{"compound": "tetragonal PdLa2BaO5", "space_group": "No. 127", "method": "PBEsol", "E_f [eV per atom]": -2.7}
{"compound": "In3BP4", "space_group": "Amm2", "method": "RPA@r²SCAN", "E_f [eV per atom]": -0.1}
{"compound": "cubic Cu4AgDy", "space_group": "No. 216", "system": "-2% biaxial strain in the (111) plane", "method": "PBEsol+SOC", "magnetization M [μB/atom]": 0.8, "measured": "unstrained Cu4AgDy (AuBe5 type, F-43m): saturation moment per atom 1.47 μB (polycrystal, 4.2 K, extrapolated to infinite field, Faraday magnetization)"}
{"compound": "tetragonal Bi8O8Te3S", "space_group": "No. 123", "method": "r2SCAN", "remark": "doubtful: so small a gap may close between the k-points", "calculated E_gap [eV]": 0.1}